Simulation summary

When AgPS (Pnma) (at 1 GPa) is calculated with PBEsol, the electronic density of states near the Fermi level (within about 0.4 eV) is 0.068 states/eV per atom.